DFT results

compound	space group	system	functional	remark	ΔH_f (E_F = E_VBM + E_g/2) [eV]
Ag2Al2TeS3	C2	Si substituting for Al, in the growth regime where the defect forms most readily	r2SCAN with HSE06 band edges	further charges may be stable	0.54
KNb3O8 (potassium triniobate)	Cmcm	O self-interstitial, in the growth regime where the defect forms most readily	r2SCAN with HSE06 band edges	further charges may be stable	1.54